compound	space group	theory	cell volume per atom [Å^3/atom]
Ag2Ni2SbO6	C2/m	r2SCAN+U	13.4